First-principles data

r²SCAN predicts that an H-occupied O vacancy in amorphous In-Nb oxide with In:Nb = 5:1 (site-averaged) (remark: a learned potential made the glass; not checked against measurements; leaves out levels buried in the valence band, so may be too shallow; some of its traps are shallow in r2SCAN, and may ionise in a larger cell) has an EKS − E_CBM for the filled defect level, q = -1 of -0.41 eV.
HISS predicts that H interstitial in amorphous In-Si-O (In:Si = 14:1) (site-averaged) (remark: a learned potential made the glass; not checked against measurements; leaves out levels buried in the valence band, so may be too shallow; some of its traps are shallow in r2SCAN, and may ionise in a larger cell) has a filled KS level relative to the conduction band edge, charge state -1, as a hydroxyl next to two trapped electrons of -1.02 eV.